Calculations on ordered PtSn0.5Ge0.5Se in P2_1 with LDA (remark: doubtful: it includes the strain energy of another functional's geometry) yield an energy of mixing from PtSnSe and PtGeSe in the Pca21 structure of 19.67 meV/atom.